{"compound": "MgPbBr4", "space_group": "P2/m", "system": "sheet, 1 layer", "method": "HSE06+D3", "computed E_gap [eV]": 3.90}
{"compound": "S3 Sc2 Y1(112̄0) slab", "space_group": "P3̄m1", "system": "7.4 Å film", "method": "SOGGA", "density of states N(E) averaged over approximately EF ± 0.2 eV [states/eV per atom]": 0.557}